Computed values

intermetallic HgTl in #221, cell and coordinates from the r²SCAN meta-GGA by r²SCAN + Boltzmann transport with a constant mean free path (remark: not checked against measurements) -> orbital MR (B ⊥ I, Bλ = 100 T nm, three-axis average) 0.36 %, orbital MR (B ⊥ I, Bλ = 1000 T nm, three-axis average) 13 %, orbital magnetoresistance with field parallel to current (average of three axes, B times mean free path = 100 T nm) 0.13 %, orbital magnetoresistance with field parallel to current (average of three axes, B times mean free path = 1000 T nm) 4.3 %
intermetallic Cu2Al3 in #164, cell and coordinates from the r²SCAN meta-GGA by PBEsol + Boltzmann transport with a constant mean free path (remark: not checked against measurements) -> orbital MR (B ⊥ I, Bλ = 100 T nm, three-axis average) 1.1 %, orbital MR (B ⊥ I, Bλ = 1000 T nm, three-axis average) 31 %, orbital magnetoresistance with field parallel to current (average of three axes, B times mean free path = 100 T nm) 0.58 %, orbital magnetoresistance with field parallel to current (average of three axes, B times mean free path = 1000 T nm) 17 %
intermetallic LaCuAl3 in #107, cell and coordinates from the r²SCAN meta-GGA by r²SCAN + Boltzmann transport with a constant mean free path (remark: not checked against measurements) -> orbital MR (B ⊥ I, Bλ = 100 T nm, three-axis average) 0.80 %, orbital MR (B ⊥ I, Bλ = 1000 T nm, three-axis average) 25 %, orbital magnetoresistance with field parallel to current (average of three axes, B times mean free path = 100 T nm) 0.37 %, orbital magnetoresistance with field parallel to current (average of three axes, B times mean free path = 1000 T nm) 11 %
Chevrel-phase YMo6S8, cell and coordinates from the r²SCAN meta-GGA by PBEsol + Boltzmann transport with a constant mean free path (remark: not checked against measurements) -> orbital MR (B ⊥ I, Bλ = 100 T nm, three-axis average) 1.3 %, orbital MR (B ⊥ I, Bλ = 1000 T nm, three-axis average) 32 %, orbital magnetoresistance with field parallel to current (average of three axes, B times mean free path = 100 T nm) 0.50 %, orbital magnetoresistance with field parallel to current (average of three axes, B times mean free path = 1000 T nm) 16 %
SrAu2Si2 (strontium gold silicide) in #139, cell and coordinates from the r²SCAN meta-GGA by PBEsol + Boltzmann transport with a constant mean free path (remark: not checked against measurements) -> orbital MR (B ⊥ I, Bλ = 100 T nm, three-axis average) 0.86 %, orbital MR (B ⊥ I, Bλ = 1000 T nm, three-axis average) 26 %, orbital magnetoresistance with field parallel to current (average of three axes, B times mean free path = 100 T nm) 0.26 %, orbital magnetoresistance with field parallel to current (average of three axes, B times mean free path = 1000 T nm) 9.3 %
CaPtSi (calcium platinum silicide) in #14, geometry optimized at the r²SCAN level, axis convention b < a < c by HSE06 + Boltzmann transport with a constant mean free path (remark: not checked against measurements) -> orbital MR (B ⊥ I, Bλ = 100 T nm, three-axis average) 1.3 %, orbital MR (B ⊥ I, Bλ = 1000 T nm, three-axis average) 60 %, orbital magnetoresistance with field parallel to current (average of three axes, B times mean free path = 100 T nm) 0.46 %, orbital magnetoresistance with field parallel to current (average of three axes, B times mean free path = 1000 T nm) 12 %
intermetallic YAgSn in #186, cell and coordinates from the r²SCAN meta-GGA by LAK + Boltzmann transport with a constant mean free path (remark: not checked against measurements) -> orbital MR (B ⊥ I, Bλ = 100 T nm, three-axis average) 1.2 %, orbital MR (B ⊥ I, Bλ = 1000 T nm, three-axis average) 84 %, orbital magnetoresistance with field parallel to current (average of three axes, B times mean free path = 100 T nm) 0.18 %, orbital magnetoresistance with field parallel to current (average of three axes, B times mean free path = 1000 T nm) 6.3 %
La5Pb3P (lanthanum lead phosphide) in #193, cell and coordinates from the r²SCAN meta-GGA by PBEsol + Boltzmann transport with a constant mean free path (remark: not checked against measurements; its Fermi surface is small, so slight doping could change this greatly) -> orbital MR (B ⊥ I, Bλ = 100 T nm, three-axis average) 7.3 %, orbital MR (B ⊥ I, Bλ = 1000 T nm, three-axis average) 180 %, orbital magnetoresistance with field parallel to current (average of three axes, B times mean free path = 100 T nm) 2.7 %, orbital magnetoresistance with field parallel to current (average of three axes, B times mean free path = 1000 T nm) 32 %
TaNiP (tantalum nickel phosphide) in #62, geometry optimized at the r²SCAN level, axis convention b < a < c by r²SCAN with spin–orbit coupling + Boltzmann transport with a constant mean free path (remark: not checked against measurements) -> orbital MR (B ⊥ I, Bλ = 100 T nm, three-axis average) 6.5 %, orbital MR (B ⊥ I, Bλ = 1000 T nm, three-axis average) 200 %, orbital magnetoresistance with field parallel to current (average of three axes, B times mean free path = 100 T nm) 2.0 %, orbital magnetoresistance with field parallel to current (average of three axes, B times mean free path = 1000 T nm) 26 %
SnMo6S8 in R-3, r2SCAN structure by LAK + Boltzmann transport with a constant mean free path (remark: not checked against measurements) -> orbital MR (B ⊥ I, Bλ = 100 T nm, three-axis average) 1.9 %, orbital MR (B ⊥ I, Bλ = 1000 T nm, three-axis average) 53 %, orbital magnetoresistance with field parallel to current (average of three axes, B times mean free path = 100 T nm) 1.1 %, orbital magnetoresistance with field parallel to current (average of three axes, B times mean free path = 1000 T nm) 22 %
intermetallic Li5In4 in #164, cell and coordinates from the r²SCAN meta-GGA by PBEsol + Boltzmann transport with a constant mean free path (remark: not checked against measurements) -> orbital MR (B ⊥ I, Bλ = 100 T nm, three-axis average) 2.0 %, orbital MR (B ⊥ I, Bλ = 1000 T nm, three-axis average) 37 %, orbital magnetoresistance with field parallel to current (average of three axes, B times mean free path = 100 T nm) 0.93 %, orbital magnetoresistance with field parallel to current (average of three axes, B times mean free path = 1000 T nm) 28 %
intermetallic CaCdSn in #189, cell and coordinates from the r²SCAN meta-GGA by PBEsol + Boltzmann transport with a constant mean free path (remark: not checked against measurements) -> orbital MR (B ⊥ I, Bλ = 100 T nm, three-axis average) 2.3 %, orbital MR (B ⊥ I, Bλ = 1000 T nm, three-axis average) 98 %, orbital magnetoresistance with field parallel to current (average of three axes, B times mean free path = 100 T nm) 0.74 %, orbital magnetoresistance with field parallel to current (average of three axes, B times mean free path = 1000 T nm) 15 %
Li2AgGe (lithium silver germanide) in #166, cell and coordinates from the r²SCAN meta-GGA by HSE06 + Boltzmann transport with a constant mean free path (remark: not checked against measurements) -> orbital MR (B ⊥ I, Bλ = 100 T nm, three-axis average) 1.6 %, orbital MR (B ⊥ I, Bλ = 1000 T nm, three-axis average) 56 %, orbital magnetoresistance with field parallel to current (average of three axes, B times mean free path = 100 T nm) 1.3 %, orbital magnetoresistance with field parallel to current (average of three axes, B times mean free path = 1000 T nm) 20 %
MnP-type WP in #62, geometry optimized at the r²SCAN level, axis convention b < a < c by HSE06 + Boltzmann transport with a constant mean free path (remark: not checked against measurements) -> orbital MR (B ⊥ I, Bλ = 100 T nm, three-axis average) 0.91 %, orbital MR (B ⊥ I, Bλ = 1000 T nm, three-axis average) 28 %, orbital magnetoresistance with field parallel to current (average of three axes, B times mean free path = 100 T nm) 0.47 %, orbital magnetoresistance with field parallel to current (average of three axes, B times mean free path = 1000 T nm) 9.5 %
WNiP in P-62m, r2SCAN structure by HSE06 + Boltzmann transport with a constant mean free path (remark: not checked against measurements) -> orbital MR (B ⊥ I, Bλ = 100 T nm, three-axis average) 0.79 %, orbital MR (B ⊥ I, Bλ = 1000 T nm, three-axis average) 27 %, orbital magnetoresistance with field parallel to current (average of three axes, B times mean free path = 100 T nm) 0.29 %, orbital magnetoresistance with field parallel to current (average of three axes, B times mean free path = 1000 T nm) 8.0 %
intermetallic NbRh in #51, structure optimized with r2SCAN, axes chosen so that a > c > b by r²SCAN with spin–orbit coupling + Boltzmann transport with a constant mean free path (remark: not checked against measurements) -> orbital MR (B ⊥ I, Bλ = 100 T nm, three-axis average) 2.6 %, orbital MR (B ⊥ I, Bλ = 1000 T nm, three-axis average) 55 %, orbital magnetoresistance with field parallel to current (average of three axes, B times mean free path = 100 T nm) 0.54 %, orbital magnetoresistance with field parallel to current (average of three axes, B times mean free path = 1000 T nm) 8.7 %